MgO (space group Fm-3m), recoiling O atom, bonded to 6 Mg, 184-atom cell at 0 K, kicked along [0.2 -0.44 1], 26° from pointing at a bonded neighbour, on a line that passes 0.8 Å from the Mg atom 4.6 Å ahead, one trajectory after a recoil of 42.8 eV | PBEsol on r2SCAN geometries (remark: not checked against measurements) | trajectory's peak potential energy above that of the defect-free crystal: 30.00 eV